Relaxed structures from a DFT study of one He atom in amorphous SiOₓ with x = 1.5 (modelled as Si44O66)

They can include metastable forms, forms that only their symmetry keeps from distorting, and reference structures, such as a clean host or a free molecule. Many lattices were held, and may come from another functional. Learned potentials proposed many of the starting structures, and made any amorphous part.

A cell of the film with one added He (1 He, 66 O and 44 Si atoms), relaxed in r2SCAN+rVV10:
111
Lattice="12.1691 0.0529 -0.1121 0.053 12.0625 -0.1557 -0.1116 -0.1557 11.8774" pbc="T T T"
Si 7.681 4.599 -0.115
O 2.274 6.09 0.058
O 0.757 0.702 0.177
O 2.849 11.157 0.306
O 3.165 1.664 0.711
O 5.552 7.337 0.71
Si 1.869 7.54 0.678
O 0.258 7.726 0.752
O 8.743 10.891 0.795
Si 2.134 0.47 1.035
Si 11.289 6.64 0.964
O 6.943 0.875 1.116
O 7.649 4.847 1.483
O 12.117 5.361 1.569
Si 7.921 11.883 1.764
O 10.178 7.143 2.03
O 2.469 7.667 2.182
Si 5.486 7.066 2.325
O 1.867 0.409 2.637
O 6.951 10.914 2.614
O 8.951 0.653 2.781
O 2.426 5.12 2.831
Si 7.269 5.622 2.876
Si 3.309 6.511 2.996
O 5.695 8.552 3.025
O 8.313 8.651 3.02
Si 0.791 5.114 3.051
Si 9.072 7.21 3.237
He 6.643 1.813 3.416
O 10.901 2.417 3.399
Si 6.976 9.489 3.38
Si 9.876 1.26 3.939
O 0.516 6.463 3.927
Si 12.103 3.335 4.047
O 6.777 4.475 3.962
Si 1.747 0.835 4.22
O 1.278 2.392 4.335
O 10.774 0.059 4.579
O 3.444 6.804 4.589
O 7.003 9.863 4.946
O 3.19 0.756 4.962
O 8.878 1.906 5.031
O 4.978 2.695 5.039
O 0.816 8.756 5.241
Si 6.003 3.943 5.296
Si 0.274 7.213 5.337
Si 10.112 7.165 5.344
Si 0.06 11.957 5.386
O 5.64 0.104 5.498
O 11.579 3.863 5.491
Si 4.534 1.272 5.699
O 5.174 5.201 5.898
O 9.683 5.678 5.922
Si 4.231 6.529 5.992
Si 6.37 10.856 6.069
O 7.091 3.352 6.343
O 5.17 7.823 6.292
O 9.489 8.355 6.284
Si 0.593 9.933 6.351
Si 8.415 2.431 6.487
O 1.124 6.468 6.504
Si 10.557 4.485 6.582
O 11.947 0.922 6.749
O 9.568 3.346 7.133
Si 5.153 9.195 7.24
O 1.974 10.25 7.159
O 4.375 1.417 7.321
O 11.674 9.444 7.337
O 9.407 10.774 7.359
O 8.2 1.174 7.47
Si 2.433 6.529 7.488
Si 10.065 9.286 7.499
Si 8.01 11.636 7.543
O 11.403 5.07 7.815
O 1.973 1.128 8.219
O 3.112 3.534 8.157
Si 3.003 9.46 8.155
Si 0.369 1.203 8.328
O 2.413 7.941 8.333
Si 3.333 1.956 8.436
O 12.063 2.711 8.698
Si 2.331 4.761 8.968
Si 0.064 4.242 9.094
O 7.765 8.047 9.112
Si 6.271 8.688 9.216
O 12.036 0.224 9.34
Si 9.351 8.237 9.443
O 3.024 10.156 9.633
O 9.982 6.787 9.764
Si 7.405 11.37 9.788
O 3.774 1.753 9.981
O 5.35 7.606 10.003
O 6.373 10.096 10.041
O 6.57 0.66 10.39
O 11.522 4.703 10.37
Si 12.072 11.735 10.699
O 9.539 9.168 10.773
O 0.645 10.238 10.796
Si 10.316 5.66 10.893
Si 3.327 5.207 11.034
O 6.529 5.409 10.982
Si 2.23 9.966 11.038
Si 5.287 6.454 11.14
O 10.539 11.606 11.138
O 9.029 4.721 11.158
Si 9.186 10.718 11.157
Si 4.077 2.191 11.532
O 7.228 2.896 11.513
O 2.429 8.47 11.577
Si 6.322 1.572 11.711
O 3.824 3.79 11.707

A cell of the film with one added He (1 He, 66 O and 44 Si atoms), relaxed in r2SCAN+rVV10:
111
Lattice="12.1691 0.0529 -0.1121 0.053 12.0625 -0.1557 -0.1116 -0.1557 11.8774" pbc="T T T"
Si 7.656 4.596 -0.088
O 2.229 6.078 0.077
O 0.713 0.685 0.174
O 2.801 11.139 0.32
He 10.384 2.452 0.433
O 3.118 1.648 0.687
O 5.517 7.328 0.744
Si 1.831 7.53 0.695
O 0.221 7.717 0.778
O 8.667 10.948 0.817
Si 2.09 0.46 1.032
Si 11.254 6.631 0.997
O 6.855 0.93 1.24
O 7.661 4.867 1.506
O 12.084 5.351 1.598
Si 7.856 11.91 1.825
O 10.157 7.137 2.074
O 2.44 7.662 2.196
Si 5.457 7.053 2.359
O 1.82 0.419 2.634
O 6.906 10.912 2.663
O 8.901 0.66 2.837
O 2.389 5.121 2.867
Si 7.256 5.621 2.902
Si 3.273 6.512 3.023
O 8.292 8.658 3.033
Si 0.753 5.115 3.085
O 5.673 8.537 3.064
Si 9.044 7.216 3.274
O 10.854 2.427 3.445
Si 6.952 9.479 3.413
O 0.474 6.471 3.95
Si 9.832 1.268 3.988
O 6.79 4.457 3.979
Si 12.064 3.338 4.086
Si 1.711 0.834 4.22
O 1.238 2.39 4.356
O 10.736 0.069 4.621
O 3.399 6.825 4.613
O 3.163 0.755 4.944
O 5.022 2.632 4.986
O 6.996 9.835 4.984
O 8.829 1.911 5.077
Si 5.988 3.915 5.29
O 0.77 8.757 5.273
Si 0.233 7.212 5.365
Si 10.073 7.168 5.389
Si 0.036 11.96 5.405
O 5.59 0.049 5.519
O 11.549 3.864 5.534
Si 4.514 1.247 5.683
O 5.104 5.153 5.861
O 9.648 5.677 5.959
Si 4.191 6.499 6.003
Si 6.341 10.821 6.102
O 5.157 7.77 6.329
O 9.46 8.353 6.343
O 7.051 3.367 6.386
Si 0.56 9.937 6.381
Si 8.37 2.437 6.533
O 1.085 6.459 6.524
Si 10.521 4.484 6.621
O 11.949 0.938 6.763
O 9.531 3.344 7.175
O 1.952 10.243 7.176
O 4.333 1.436 7.298
Si 5.131 9.152 7.263
O 11.64 9.466 7.373
O 9.36 10.779 7.407
O 8.142 1.178 7.51
Si 2.396 6.515 7.504
Si 10.033 9.298 7.55
Si 7.958 11.638 7.583
O 11.365 5.066 7.857
O 3.057 3.53 8.159
Si 2.978 9.444 8.169
O 1.955 1.107 8.281
O 2.38 7.929 8.345
Si 0.348 1.198 8.356
Si 3.311 1.958 8.441
O 12.044 2.705 8.73
Si 2.295 4.756 8.99
Si 0.033 4.236 9.129
O 7.74 8.035 9.151
Si 6.241 8.667 9.246
O 11.98 0.211 9.344
Si 9.323 8.239 9.495
O 3.001 10.139 9.648
O 9.974 6.794 9.797
Si 7.363 11.357 9.828
O 3.8 1.775 9.973
O 5.322 7.59 10.036
O 6.328 10.082 10.061
O 11.492 4.693 10.408
O 6.549 0.633 10.496
Si 12.029 11.714 10.7
O 9.48 9.146 10.848
O 0.611 10.221 10.788
Si 10.285 5.655 10.92
O 6.48 5.387 11.022
Si 2.194 9.95 11.045
Si 3.288 5.202 11.058
O 8.987 4.724 11.151
Si 5.248 6.443 11.176
Si 9.137 10.708 11.193
O 10.503 11.573 11.157
Si 4.049 2.193 11.54
O 7.207 2.889 11.567
O 2.388 8.455 11.587
O 3.779 3.786 11.733
Si 6.281 1.581 11.785

A cell of the film with one added He (1 He, 66 O and 44 Si atoms), relaxed in r2SCAN+rVV10:
111
Lattice="11.8016 -0.0292 0.0445 -0.0291 11.7264 -0.1155 0.044 -0.115 11.9625" pbc="T T T"
Si 2.714 10.795 -0.051
O 5.692 7.792 0.261
O 8.396 2.552 0.432
O 10.656 1.224 0.534
Si 2.446 7.644 0.48
Si 4.558 6.678 0.616
O 10.444 5.015 0.698
O 7.789 5.111 0.723
Si 7.211 3.582 0.81
Si 9.15 5.956 0.986
O 8.884 9.577 1.009
O 6.417 11.433 0.971
Si 11.025 0.928 2.073
Si 2.113 11.534 2.124
O 0.814 0.761 2.153
O 4.804 6.105 2.151
O 9.223 6.483 2.519
Si 9.152 10.113 2.506
Si 6.254 10.989 2.536
O 10.231 11.322 2.488
Si 1.496 7.664 2.641
O 5.365 9.6 2.604
O 11.725 7.204 2.722
O 3.367 0.659 2.909
O 10.569 2.22 2.946
Si 6.683 3.053 2.971
O 7.744 10.65 3.115
O 5.272 2.316 3.2
O 7.926 2.049 3.402
O 2.497 6.596 3.432
Si 10.263 7.358 3.413
O 9.764 8.909 3.411
Si 4.14 6.684 3.541
Si 4.816 0.82 3.624
Si 1.831 9.769 3.639
Si 4.707 8.89 3.924
Si 9.395 2.43 4.042
O 6.707 4.312 4.008
O 3.335 9.689 4.339
O 9.245 3.998 4.527
O 0.751 10.12 4.808
O 4.651 5.919 4.87
O 10.362 6.816 4.922
O 4.657 0.715 5.234
Si 7.778 4.333 5.201
O 5.734 9.062 5.167
O 11.185 0.471 5.829
Si 9.761 1.222 5.934
O 8.555 0.127 6.027
O 7.776 5.741 5.971
Si 0.317 10.985 6.121
O 7.498 3.16 6.321
Si 4.327 5.684 6.434
Si 10.708 6.584 6.491
O 2.721 5.847 6.58
O 0.069 5.48 6.659
Si 6.077 9.618 6.663
Si 4.304 0.43 6.794
O 4.798 4.18 6.808
O 9.29 9.515 6.893
Si 8.11 10.635 6.891
O 11.374 7.943 7.082
O 4.982 10.756 7.133
O 9.706 2.169 7.285
He 2.597 8.799 7.253
Si 2.043 0.357 7.402
Si 8.603 5.971 7.382
Si 10.843 9.451 7.433
O 1.462 1.901 7.541
Si 1.467 5.367 7.499
O 5.086 6.696 7.454
O 4.893 1.679 7.689
Si 8.36 2.999 7.708
Si 4.377 3.193 8.038
Si 6.179 7.735 8.08
O 8.67 4.53 8.186
O 7.682 7.051 8.176
Si 2.047 3.242 8.338
O 8.001 11.228 8.405
O 7.572 2.134 8.829
O 1.491 6.413 8.752
O 2.038 11.401 8.791
O 5.075 3.783 9.39
Si 7.769 0.69 9.57
O 5.854 8.148 9.622
Si 10.973 9.507 9.748
Si 0.658 6.743 10.092
O 0.072 8.234 10.083
O 11.302 5.568 10.247
O 11.708 10.838 10.332
Si 1.394 11.543 10.282
O 9.528 9.302 10.446
O 6.505 0.281 10.492
O 9.113 0.788 10.464
Si 1.891 2.905 10.674
O 10.359 3.101 10.728
O 1.327 1.39 10.8
Si 4.785 3.841 10.984
Si 6.384 8.671 11.089
O 3.397 3.051 11.3
Si 11.212 4.351 11.321
O 1.627 6.648 11.376
Si 9.665 1.859 11.523
O 4.692 5.37 11.485
Si 5.842 10.957 11.456
O 4.244 11.228 11.506
O 0.909 3.842 11.583
Si 8.669 8.59 11.62
O 6.035 3.18 11.751
O 9.225 7.086 11.917
O 2.729 9.045 11.874

A cell of the film with one added He (1 He, 66 O and 44 Si atoms), relaxed in r2SCAN+rVV10:
111
Lattice="11.8016 -0.0292 0.0445 -0.0291 11.7264 -0.1155 0.044 -0.115 11.9625" pbc="T T T"
Si 2.713 10.794 -0.05
O 5.69 7.792 0.261
O 8.398 2.551 0.433
O 10.658 1.223 0.533
Si 2.446 7.643 0.481
Si 4.558 6.676 0.616
O 10.445 5.015 0.697
O 7.789 5.11 0.722
Si 7.211 3.581 0.81
Si 9.151 5.955 0.985
O 8.885 9.578 1.008
O 6.417 11.433 0.972
Si 11.025 0.928 2.073
Si 2.114 11.535 2.125
O 0.814 0.762 2.156
O 4.804 6.103 2.151
O 9.224 6.482 2.518
Si 9.153 10.112 2.505
Si 6.255 10.99 2.536
O 10.232 11.322 2.488
Si 1.496 7.662 2.641
O 5.364 9.602 2.606
O 11.726 7.201 2.723
O 3.369 0.658 2.908
O 10.566 2.22 2.943
Si 6.683 3.054 2.972
O 7.745 10.649 3.115
O 5.272 2.318 3.203
O 7.925 2.05 3.403
O 2.498 6.596 3.434
Si 10.264 7.357 3.412
O 9.766 8.908 3.409
Si 4.141 6.684 3.541
Si 4.818 0.821 3.625
Si 1.832 9.769 3.64
Si 4.708 8.89 3.925
Si 9.395 2.431 4.041
O 6.708 4.314 4.008
O 3.335 9.687 4.343
O 9.246 3.999 4.528
He 1.26 3.22 4.657
O 0.751 10.12 4.807
O 4.652 5.92 4.871
O 10.36 6.816 4.922
O 4.657 0.714 5.235
Si 7.78 4.335 5.201
O 5.736 9.062 5.167
O 11.186 0.472 5.826
Si 9.762 1.223 5.933
O 8.556 0.129 6.026
O 7.777 5.742 5.973
Si 0.316 10.986 6.12
O 7.499 3.162 6.321
Si 4.329 5.684 6.434
Si 10.71 6.585 6.49
O 2.724 5.851 6.581
O 0.071 5.482 6.658
Si 6.077 9.618 6.663
Si 4.303 0.429 6.795
O 4.798 4.179 6.807
O 9.288 9.516 6.893
Si 8.109 10.636 6.89
O 11.374 7.945 7.08
O 4.978 10.753 7.133
O 9.708 2.17 7.284
Si 2.042 0.355 7.403
Si 8.606 5.972 7.383
Si 10.841 9.453 7.432
O 1.461 1.898 7.548
Si 1.469 5.369 7.498
O 5.091 6.694 7.455
O 4.894 1.678 7.689
Si 8.361 2.999 7.708
Si 4.377 3.192 8.037
Si 6.182 7.735 8.081
O 8.671 4.53 8.186
O 7.685 7.052 8.178
Si 2.048 3.242 8.338
O 7.999 11.228 8.405
O 7.574 2.134 8.83
O 1.491 6.416 8.752
O 2.036 11.392 8.789
O 5.075 3.782 9.39
Si 7.769 0.69 9.571
O 5.854 8.148 9.623
Si 10.971 9.506 9.747
Si 0.657 6.743 10.092
O 0.067 8.232 10.084
O 11.304 5.566 10.246
O 11.707 10.836 10.333
Si 1.394 11.539 10.281
O 9.525 9.303 10.444
O 6.504 0.281 10.492
O 9.112 0.786 10.465
Si 1.891 2.904 10.672
O 10.358 3.099 10.728
O 1.329 1.387 10.795
Si 4.785 3.839 10.983
Si 6.383 8.67 11.09
O 3.398 3.05 11.3
Si 11.213 4.349 11.32
O 1.626 6.648 11.375
Si 9.665 1.858 11.524
O 4.694 5.369 11.485
Si 5.841 10.957 11.457
O 4.244 11.228 11.506
O 0.909 3.838 11.583
Si 8.668 8.59 11.62
O 6.035 3.178 11.75
O 9.225 7.086 11.916
O 2.73 9.044 11.877

A cell of the film with one added He (1 He, 66 O and 44 Si atoms), relaxed in r2SCAN+rVV10:
111
Lattice="11.8016 -0.0292 0.0445 -0.0291 11.7264 -0.1155 0.044 -0.115 11.9625" pbc="T T T"
Si 2.714 10.794 -0.051
O 5.69 7.791 0.261
O 8.398 2.548 0.434
O 10.659 1.219 0.532
Si 2.447 7.642 0.481
Si 4.559 6.675 0.616
O 10.446 5.013 0.698
O 7.79 5.107 0.723
Si 7.212 3.579 0.811
Si 9.152 5.953 0.986
O 8.884 9.574 1.009
O 6.418 11.433 0.971
Si 11.025 0.924 2.071
Si 2.113 11.535 2.124
O 0.815 0.763 2.155
O 4.806 6.103 2.151
O 9.225 6.479 2.519
Si 9.154 10.109 2.506
Si 6.257 10.991 2.536
O 10.236 11.316 2.486
Si 1.497 7.663 2.641
O 5.367 9.603 2.604
O 11.727 7.2 2.724
O 3.369 0.657 2.909
O 10.561 2.215 2.941
Si 6.681 3.054 2.972
O 7.747 10.65 3.114
O 5.27 2.318 3.203
O 7.921 2.048 3.404
O 2.501 6.599 3.434
Si 10.265 7.355 3.413
O 9.765 8.905 3.411
Si 4.144 6.685 3.541
Si 4.818 0.821 3.624
Si 1.832 9.769 3.638
He 0.702 4.227 3.875
Si 4.709 8.891 3.924
Si 9.393 2.428 4.041
O 6.708 4.314 4.008
O 3.335 9.687 4.34
O 9.245 3.997 4.525
O 0.751 10.12 4.807
O 4.653 5.92 4.871
O 10.363 6.813 4.922
O 4.659 0.712 5.234
Si 7.78 4.334 5.201
O 5.736 9.063 5.167
O 11.185 0.471 5.827
Si 9.761 1.222 5.933
O 8.555 0.128 6.027
O 7.778 5.741 5.972
Si 0.316 10.985 6.12
O 7.499 3.161 6.321
Si 4.329 5.684 6.434
Si 10.71 6.584 6.492
O 2.723 5.85 6.58
O 0.07 5.48 6.662
Si 6.078 9.617 6.664
Si 4.304 0.428 6.795
O 4.798 4.179 6.807
O 9.289 9.515 6.892
Si 8.11 10.635 6.89
O 11.375 7.944 7.08
O 4.979 10.753 7.134
O 9.708 2.169 7.284
Si 2.043 0.356 7.401
Si 8.605 5.971 7.383
Si 10.842 9.452 7.432
O 1.463 1.9 7.543
Si 1.469 5.368 7.499
O 5.089 6.695 7.455
O 4.895 1.678 7.688
Si 8.361 2.999 7.708
Si 4.378 3.192 8.037
Si 6.181 7.735 8.081
O 8.671 4.53 8.187
O 7.684 7.051 8.178
Si 2.049 3.242 8.338
O 8 11.227 8.406
O 7.574 2.133 8.829
O 1.492 6.415 8.753
O 2.035 11.393 8.787
O 5.076 3.781 9.39
Si 7.769 0.689 9.57
O 5.854 8.148 9.623
Si 10.971 9.505 9.748
Si 0.658 6.742 10.092
O 0.068 8.23 10.084
O 11.305 5.564 10.247
O 11.708 10.835 10.333
Si 1.394 11.538 10.28
O 9.526 9.301 10.445
O 6.504 0.28 10.491
O 9.112 0.785 10.464
Si 1.892 2.903 10.672
O 10.358 3.098 10.729
O 1.329 1.387 10.795
Si 4.786 3.838 10.983
Si 6.383 8.67 11.09
O 3.399 3.049 11.3
Si 11.213 4.347 11.321
O 1.627 6.647 11.376
Si 9.665 1.856 11.524
O 4.694 5.368 11.485
Si 5.842 10.957 11.456
O 4.245 11.228 11.506
O 0.91 3.837 11.584
Si 8.668 8.587 11.62
O 6.036 3.177 11.75
O 9.225 7.083 11.916
O 2.731 9.044 11.877

A cell of the film with one added He (1 He, 66 O and 44 Si atoms), relaxed in r2SCAN+rVV10:
111
Lattice="11.8016 -0.0292 0.0445 -0.0291 11.7264 -0.1155 0.044 -0.115 11.9625" pbc="T T T"
Si 2.713 10.794 -0.051
O 5.689 7.792 0.262
O 8.396 2.55 0.435
O 10.658 1.224 0.534
Si 2.445 7.642 0.481
Si 4.557 6.676 0.617
O 10.445 5.014 0.697
O 7.789 5.109 0.724
Si 7.211 3.581 0.812
Si 9.151 5.954 0.986
O 8.884 9.577 1.008
O 6.417 11.435 0.971
Si 11.025 0.927 2.073
Si 2.115 11.535 2.124
O 0.815 0.762 2.155
O 4.803 6.103 2.151
O 9.225 6.48 2.519
Si 9.154 10.112 2.505
Si 6.256 10.992 2.536
O 10.234 11.32 2.487
Si 1.496 7.664 2.642
O 5.366 9.604 2.605
O 11.727 7.2 2.725
He 1.428 3.805 2.79
O 3.37 0.659 2.908
O 10.566 2.218 2.945
Si 6.682 3.055 2.974
O 7.746 10.652 3.114
O 5.271 2.32 3.206
O 7.924 2.05 3.404
O 2.5 6.601 3.437
Si 10.264 7.356 3.413
O 9.765 8.907 3.409
Si 4.143 6.686 3.542
Si 4.818 0.822 3.625
Si 1.832 9.77 3.639
Si 4.709 8.892 3.925
Si 9.394 2.431 4.042
O 6.709 4.316 4.009
O 3.335 9.687 4.341
O 9.247 3.999 4.527
O 0.751 10.121 4.806
O 4.654 5.921 4.872
O 10.36 6.816 4.923
O 4.657 0.711 5.235
Si 7.78 4.335 5.202
O 5.736 9.064 5.168
O 11.185 0.472 5.827
Si 9.762 1.223 5.934
O 8.556 0.128 6.027
O 7.778 5.742 5.974
Si 0.316 10.985 6.12
O 7.5 3.162 6.322
Si 4.33 5.684 6.435
Si 10.71 6.585 6.491
O 2.725 5.851 6.582
O 0.072 5.481 6.657
Si 6.078 9.618 6.664
Si 4.304 0.428 6.796
O 4.799 4.18 6.808
O 9.289 9.515 6.892
Si 8.11 10.636 6.891
O 11.375 7.944 7.081
O 4.98 10.753 7.135
O 9.708 2.169 7.286
Si 2.043 0.355 7.402
Si 8.606 5.972 7.384
Si 10.842 9.452 7.432
O 1.463 1.899 7.544
Si 1.469 5.368 7.498
O 5.091 6.694 7.456
O 4.895 1.678 7.689
Si 8.361 2.999 7.709
Si 4.378 3.192 8.037
Si 6.183 7.735 8.082
O 8.672 4.53 8.188
O 7.686 7.052 8.18
Si 2.049 3.241 8.338
O 8.001 11.228 8.406
O 7.574 2.134 8.831
O 1.491 6.415 8.752
O 2.034 11.391 8.788
O 5.075 3.781 9.391
Si 7.769 0.69 9.571
O 5.854 8.148 9.623
Si 10.97 9.506 9.748
Si 0.656 6.742 10.092
O 0.067 8.231 10.083
O 11.302 5.565 10.246
O 11.707 10.835 10.334
Si 1.393 11.539 10.281
O 9.525 9.301 10.444
O 6.503 0.28 10.491
O 9.111 0.785 10.467
Si 1.891 2.903 10.671
O 10.356 3.1 10.729
O 1.328 1.387 10.793
Si 4.785 3.838 10.984
Si 6.383 8.67 11.091
O 3.397 3.05 11.3
Si 11.211 4.348 11.32
O 1.624 6.647 11.376
Si 9.664 1.858 11.525
O 4.692 5.368 11.485
Si 5.841 10.957 11.457
O 4.244 11.227 11.505
O 0.907 3.838 11.581
Si 8.668 8.589 11.62
O 6.035 3.178 11.752
O 9.225 7.085 11.917
O 2.729 9.043 11.877

A cell of the film with one added He (1 He, 66 O and 44 Si atoms), relaxed in r2SCAN+rVV10:
111
Lattice="11.8016 -0.0292 0.0445 -0.0291 11.7264 -0.1155 0.044 -0.115 11.9625" pbc="T T T"
O 2.636 9.16 -0.081
Si 2.718 10.792 -0.064
O 5.692 7.818 0.26
O 8.384 2.547 0.415
O 10.663 1.241 0.519
Si 2.435 7.635 0.471
Si 4.56 6.698 0.599
O 10.445 5.009 0.689
O 7.789 5.106 0.728
Si 7.199 3.581 0.791
He 4.363 1.731 0.933
Si 9.152 5.949 0.985
O 8.88 9.579 0.985
O 6.384 11.427 0.957
O 0.823 0.748 2.131
Si 11.034 0.927 2.054
O 4.803 6.111 2.129
Si 2.13 11.531 2.126
O 9.223 6.477 2.516
Si 9.151 10.115 2.481
Si 6.244 10.985 2.524
O 10.229 11.324 2.46
Si 1.495 7.646 2.631
O 5.353 9.599 2.604
O 11.723 7.193 2.714
O 10.586 2.216 2.937
O 3.352 0.648 2.981
Si 6.681 3.048 2.962
O 7.741 10.649 3.089
O 5.281 2.311 3.253
O 7.939 2.054 3.374
O 2.499 6.582 3.424
Si 10.262 7.361 3.402
O 9.765 8.912 3.385
Si 4.142 6.679 3.525
Si 1.828 9.754 3.623
Si 4.825 0.808 3.652
Si 4.699 8.885 3.925
Si 9.405 2.427 4.024
O 6.73 4.321 3.981
O 3.323 9.673 4.344
O 9.262 3.994 4.516
O 4.662 5.909 4.848
O 0.738 10.111 4.782
O 10.36 6.833 4.916
Si 7.793 4.335 5.181
O 5.725 9.063 5.168
O 4.704 0.677 5.262
O 11.185 0.463 5.81
Si 9.76 1.212 5.914
O 8.554 0.117 6.011
O 7.79 5.74 5.957
Si 0.318 10.977 6.099
O 7.503 3.162 6.301
Si 4.337 5.67 6.41
Si 10.716 6.588 6.48
O 0.08 5.485 6.632
O 2.734 5.855 6.564
Si 6.079 9.605 6.667
Si 4.316 0.409 6.815
O 4.789 4.156 6.764
O 9.294 9.511 6.886
Si 8.112 10.628 6.881
O 11.381 7.942 7.081
O 4.984 10.733 7.167
O 9.708 2.158 7.265
Si 2.045 0.345 7.387
Si 8.617 5.965 7.369
O 5.109 6.667 7.436
Si 10.849 9.453 7.423
O 1.469 1.892 7.51
Si 1.475 5.368 7.473
O 4.895 1.668 7.702
Si 8.365 2.994 7.688
Si 4.378 3.19 8.014
Si 6.19 7.715 8.069
O 8.682 4.522 8.168
O 7.697 7.041 8.168
Si 2.046 3.238 8.303
O 8.005 11.226 8.394
O 1.493 6.403 8.737
O 7.576 2.132 8.811
O 2.018 11.392 8.777
O 5.085 3.819 9.344
Si 7.775 0.691 9.556
O 5.858 8.121 9.611
Si 10.984 9.51 9.738
Si 0.66 6.742 10.075
O 0.089 8.239 10.065
O 11.291 5.58 10.233
O 11.705 10.844 10.336
Si 1.392 11.548 10.277
O 9.119 0.789 10.449
O 9.539 9.288 10.429
O 6.513 0.285 10.482
Si 1.886 2.922 10.634
O 10.345 3.11 10.71
O 1.347 1.399 10.783
Si 4.793 3.884 10.936
Si 6.401 8.66 11.067
O 3.394 3.113 11.239
Si 11.203 4.357 11.301
O 4.709 5.409 11.449
O 1.628 6.636 11.359
Si 5.853 10.94 11.426
O 4.249 11.161 11.43
Si 9.662 1.865 11.51
O 0.901 3.847 11.55
Si 8.678 8.578 11.602
O 6.04 3.215 11.703
O 9.234 7.079 11.914

A cell of the film with one added He (1 He, 66 O and 44 Si atoms), relaxed in r2SCAN+rVV10:
111
Lattice="11.8016 -0.0292 0.0445 -0.0291 11.7264 -0.1155 0.044 -0.115 11.9625" pbc="T T T"
O 9.202 7.198 -0.029
Si 2.72 10.776 -0.033
O 5.698 7.809 0.284
O 8.395 2.554 0.444
O 10.664 1.239 0.546
Si 2.445 7.63 0.49
Si 4.57 6.686 0.624
O 10.444 5.005 0.711
O 7.792 5.116 0.738
Si 7.212 3.587 0.824
Si 9.157 5.953 1.004
O 8.886 9.568 1.033
O 6.48 11.433 0.994
Si 11.028 0.934 2.084
Si 2.108 11.53 2.129
O 0.817 0.77 2.166
O 4.811 6.107 2.158
O 9.23 6.481 2.536
Si 9.165 10.111 2.525
O 10.24 11.323 2.492
O 5.381 9.613 2.62
Si 6.281 10.995 2.556
O 11.733 7.189 2.742
Si 1.501 7.659 2.653
O 3.381 0.651 2.881
O 10.566 2.221 2.962
Si 6.684 3.057 2.985
O 5.271 2.321 3.204
O 7.763 10.646 3.151
O 7.924 2.05 3.417
O 2.508 6.599 3.447
Si 10.272 7.355 3.43
O 9.786 8.909 3.426
Si 4.15 6.695 3.547
Si 4.821 0.819 3.612
Si 1.83 9.77 3.648
Si 4.713 8.901 3.932
O 6.703 4.312 4.027
Si 9.394 2.432 4.058
O 3.335 9.69 4.346
O 9.242 4.001 4.541
O 0.748 10.117 4.817
O 4.663 5.945 4.884
O 10.363 6.819 4.942
O 4.639 0.694 5.216
Si 7.776 4.335 5.219
O 5.732 9.07 5.183
O 11.186 0.474 5.843
Si 9.764 1.229 5.952
O 7.775 5.743 5.988
O 8.558 0.137 6.051
Si 0.321 10.987 6.129
O 7.501 3.162 6.34
Si 4.328 5.715 6.445
Si 10.708 6.588 6.511
O 2.72 5.866 6.585
O 0.069 5.482 6.676
Si 6.081 9.631 6.676
Si 4.31 0.444 6.785
O 4.811 4.217 6.819
O 9.298 9.526 6.921
Si 8.114 10.64 6.911
O 11.374 7.945 7.105
O 4.989 10.775 7.142
O 9.71 2.176 7.304
Si 2.049 0.358 7.408
Si 8.601 5.975 7.399
Si 1.472 5.373 7.507
O 5.076 6.727 7.472
Si 10.853 9.458 7.456
O 4.921 1.715 7.628
O 1.469 1.902 7.561
Si 8.361 3.002 7.728
Si 4.39 3.209 8.028
Si 6.182 7.753 8.098
O 8.665 4.535 8.206
O 7.68 7.058 8.19
Si 2.06 3.248 8.343
O 7.99 11.226 8.428
O 1.496 6.413 8.766
O 2.022 11.373 8.783
O 7.576 2.134 8.851
O 5.08 3.77 9.398
Si 7.768 0.69 9.593
O 5.861 8.161 9.642
Si 10.991 9.51 9.773
He 4.07 1.018 9.877
Si 0.662 6.737 10.107
O 0.084 8.231 10.105
O 11.299 5.568 10.257
Si 1.416 11.538 10.289
O 11.729 10.836 10.369
O 6.505 0.281 10.52
O 9.113 0.781 10.484
O 9.546 9.306 10.471
Si 1.899 2.917 10.682
O 10.347 3.103 10.73
O 1.367 1.388 10.798
Si 4.792 3.859 10.991
Si 6.406 8.671 11.108
O 3.393 3.101 11.326
Si 11.205 4.347 11.326
O 1.629 6.623 11.391
Si 9.663 1.862 11.536
O 4.726 5.395 11.476
Si 5.877 10.947 11.496
O 0.897 3.831 11.588
Si 8.686 8.585 11.639
O 4.279 11.175 11.608
O 6.034 3.189 11.765
O 2.701 9.029 11.874
